{"compound": "rhombohedral SnBi₂Se₂Te₂", "space_group": "R3m", "system": "-1.6% biaxial strain in the (0001) plane", "method": "vdW-DF-cx", "atomic volume [Å^3/atom]": 31.2}
{"compound": "orthorhombic Na₂CdI₄", "space_group": "Cmmm", "method": "DFT (PBEsol)", "shear modulus (VRH average) [GPa]": 7.31, "E_VRH [GPa]": 18.29, "ν (Hill average)": 0.252, "polycrystalline longitudinal sound velocity [km/s]": 2.239, "transverse elastic wave velocity in the polycrystal [km/s]": 1.290}